Calculated properties

| compound | symmetry | system | method | remark | result |
|---|---|---|---|---|---|
| trigonal Hf2VSe3Te3 | P3m1, trigonal | same cell size and shape as Hf2TaSe3Te3 | r²SCAN+rVV10 | - | D(E) averaged from about 0.2 eV below to about 0.2 eV above E_F 0.350 states/eV per atom; DOS spin polarization near E_F 57.59 %; maximum atom-resolved spin moment 1.629 Bohr magnetons |
| tetragonal CaPdSi2Ge | I4mm, tetragonal | same cell size and shape as CaPdGa2Ge | GAM | - | D(E) averaged from about 0.2 eV below to about 0.2 eV above E_F 0.291 states/eV per atom |
| tetragonal lithium calcium zirconium arsenide (Li2CaZrAs4) | P4mm, tetragonal | - | GGA-PBEsol | - | D(E) averaged from about 0.2 eV below to about 0.2 eV above E_F 0.335 states/eV per atom |
| cubic MnAgCuAl intermetallic | F-43m, cubic | - | GGA-PBEsol | - | D(E) averaged from about 0.2 eV below to about 0.2 eV above E_F 0.341 states/eV per atom; average band velocity magnitude at E_F 7.671 10⁵ m/s; DOS spin polarization near E_F -7.69 %; maximum atom-resolved spin moment 3.529 Bohr magnetons; magnetocrystalline anisotropy energy E_MCA (positive favors an easy axis) 0.000 meV/atom; uniaxial magnetocrystalline anisotropy constant K_u (positive for easy axis) 0.000 MJ/m³ |
| hexagonal Zr3RhFe2Al3 intermetallic | P-62m, hexagonal | - | r²SCAN+rVV10 | - | D(E) averaged from about 0.2 eV below to about 0.2 eV above E_F 0.722 states/eV per atom |
| monoclinic RuNi2Cu5 intermetallic | C2/m, monoclinic | - | MGGAC | doubtful: the cells may be in different spin or electronic states, so their differences needn't come from the stated change | D(E) averaged from about 0.2 eV below to about 0.2 eV above E_F 0.568 states/eV per atom |
| rhombohedral Cd4SnS3Te2 | R3m, rhombohedral | - | rev-vdW-DF2 | - | D(E) averaged from about 0.2 eV below to about 0.2 eV above E_F 0.185 states/eV per atom |
| monoclinic mercury tin arsenide (HgSnAs) | C2, monoclinic | - | OFR2 | - | D(E) averaged from about 0.2 eV below to about 0.2 eV above E_F 0.382 states/eV per atom |
| orthorhombic W5Ir intermetallic | Cmmm, orthorhombic | - | r²SCAN | - | D(E) averaged from about 0.2 eV below to about 0.2 eV above E_F 0.944 states/eV per atom |
| rhombohedral CaSb2RuO6 | R3, rhombohedral | uniaxial strain ε = -4.5% along [0001] | OFR2 | - | D(E) averaged from about 0.2 eV below to about 0.2 eV above E_F 0.404 states/eV per atom; DOS spin polarization near E_F -95.73 %; maximum atom-resolved spin moment 1.288 Bohr magnetons |
| CsCl-type MnV | - | - | r²SCAN | - | D(E) averaged from about 0.2 eV below to about 0.2 eV above E_F 0.264 states/eV per atom; average band velocity magnitude at E_F 5.909 10⁵ m/s; G_H 136.1 GPa; isotropic Young's modulus in the Voigt–Reuss–Hill (VRH) scheme 347.7 GPa; elastic stiffness c11 536.3 GPa; elastic stiffness c12 122.8 GPa |
| Mn2CoGe | P4/mmm | -1.5% biaxial strain in the (001) plane | HSE06 | doubtful: it relaxed to a cell whose proportions differ from the given one's by over 8% | D(E) averaged from about 0.2 eV below to about 0.2 eV above E_F 0.291 states/eV per atom; DOS spin polarization near E_F -12.52 %; maximum atom-resolved spin moment 4.193 Bohr magnetons; E(ε) − E(0) 1.934 meV/atom; average in-plane stress (tensile positive) -1.674 GPa |
| hexagonal ordered ScP0.5Sb0.5 | P63/mmc, hexagonal | same cell size and shape as Sc2PBi | TM | - | D(E) averaged from about 0.2 eV below to about 0.2 eV above E_F 0.532 states/eV per atom |
| hexagonal titanium sulfide (Ti2S) | P63/mmc, hexagonal | - | r²SCAN | - | D(E) averaged from about 0.2 eV below to about 0.2 eV above E_F 0.691 states/eV per atom |
| hexagonal Li4IrAuIn2 intermetallic | P-6m2, hexagonal | - | r²SCAN+SOC | doubtful | D(E) averaged from about 0.2 eV below to about 0.2 eV above E_F 0.372 states/eV per atom |
| K2NiF4-type Sr2MoO4 | - | - | r²SCAN | - | D(E) averaged from about 0.2 eV below to about 0.2 eV above E_F 0.335 states/eV per atom |
| tetragonal SbPS | P4/nmm, tetragonal | - | r²SCAN | - | D(E) averaged from about 0.2 eV below to about 0.2 eV above E_F 0.237 states/eV per atom |
| monoclinic hafnium nitride (Hf4N3) | C2/m, monoclinic | - | LDA | - | D(E) averaged from about 0.2 eV below to about 0.2 eV above E_F 0.356 states/eV per atom |
| ZrMo2Se4Te2 | Cm | - | r²SCAN | - | D(E) averaged from about 0.2 eV below to about 0.2 eV above E_F 0.468 states/eV per atom |
| Cr | Im-3m | +6.75% shear strain between [001] and [110] | BLYP | - | D(E) averaged from about 0.2 eV below to about 0.2 eV above E_F 0.758 states/eV per atom; average band velocity magnitude at E_F 5.091 10⁵ m/s; E(ε) − E(0) 13.12 meV/atom; σ_shear 5.852 GPa |
| NiAs-type TiTe | P63/mmc, hexagonal | - | GW (G0W0 from PBEsol) | - | D(E) averaged from about 0.2 eV below to about 0.2 eV above E_F 0.655 states/eV per atom; average band velocity magnitude at E_F 2.289 10⁵ m/s |
| MnNi2 | Immm | - | BEEF-vdW | not the ground state; doubtful: it relaxed to a cell whose proportions differ from the given one's by over 8% | D(E) averaged from about 0.2 eV below to about 0.2 eV above E_F 1.540 states/eV per atom; average band velocity magnitude at E_F 1.904 10⁵ m/s; DOS spin polarization near E_F -8.04 %; maximum atom-resolved spin moment 3.305 Bohr magnetons |
| trigonal aluminum copper indium oxide (Al2CuInO5) | P3m1, trigonal | same cell size and shape as Sc2CuInO5 | r²SCAN+rVV10 | - | D(E) averaged from about 0.2 eV below to about 0.2 eV above E_F 0.324 states/eV per atom; maximum atom-resolved spin moment 0.103 Bohr magnetons |
| Zr2GeSb3 | P-4m2 | - | rSCAN | - | D(E) averaged from about 0.2 eV below to about 0.2 eV above E_F 0.329 states/eV per atom |
| orthorhombic Hf3Pt intermetallic | Cmcm, orthorhombic | same cell size and shape as Hf3Co | BEEF-vdW | - | D(E) averaged from about 0.2 eV below to about 0.2 eV above E_F 1.087 states/eV per atom |
| Pt2CoSi | Fmmm | - | GGA-PBEsol | - | D(E) averaged from about 0.2 eV below to about 0.2 eV above E_F 0.575 states/eV per atom; DOS spin polarization near E_F -46.71 %; maximum atom-resolved spin moment 0.884 Bohr magnetons |
| hexagonal Sc3Pd2Al3Ga intermetallic | P-6, hexagonal | - | GGA-PBEsol | - | D(E) averaged from about 0.2 eV below to about 0.2 eV above E_F 0.584 states/eV per atom |
| cubic barium bismuth oxide (BaBiO3) | Pm-3m, cubic | P = 16 GPa | LDA | - | D(E) averaged from about 0.2 eV below to about 0.2 eV above E_F 0.142 states/eV per atom |
| rhombohedral vanadium cobalt silicide (VCo2Si3) | R3m, rhombohedral | uniaxial strain ε = +1.5% along [0001] | vdW-DF2 | - | D(E) averaged from about 0.2 eV below to about 0.2 eV above E_F 0.426 states/eV per atom |
| cubic Ga2RuIr intermetallic | Fm-3m, cubic | - | r²SCAN | - | D(E) averaged from about 0.2 eV below to about 0.2 eV above E_F 0.272 states/eV per atom; G_H 109.6 GPa; isotropic Young's modulus in the Voigt–Reuss–Hill (VRH) scheme 285.1 GPa; elastic stiffness c11 392.5 GPa; elastic stiffness c12 161.9 GPa; elastic stiffness c44 105.9 GPa |
| MgLaNi2Sb2 | P-3m1 | - | LDA | - | D(E) averaged from about 0.2 eV below to about 0.2 eV above E_F 0.539 states/eV per atom |
| trigonal Fe7Ni2 intermetallic | P-3m1, trigonal | +3.6% biaxial strain in (0001), no Poisson relaxation | HSE06 | - | D(E) averaged from about 0.2 eV below to about 0.2 eV above E_F 0.284 states/eV per atom; DOS spin polarization near E_F -15.62 %; maximum atom-resolved spin moment 3.264 Bohr magnetons |